DFT results

When LaCu2B2C (101) (#139) is calculated with r²SCAN, the surface energy is 1.43 J/m2.